Simulation summary

Nb2O5 in the amorphous state, reaction Nb-O + CH3OH → Nb-OCH3 + H-O of one molecule with one Nb-O bond, transition state of the reaction at one 2.05 Å bond chosen for a low-energy saddle point, where the Nb under attack has 6 O neighbours and the leaving O has 2 Nb, its other bond lying at 135° to this one by r²SCAN+rVV10 (remark: a learned potential made the glass; the attacked bond doesn't fully break) => attacked-Nb Bader charge 2.86 e, Bader charge of the leaving oxygen -1.20 e, q_Bader(O of the molecule) -1.15 e, Bader charge q(H) of the transferred atom 0.65 e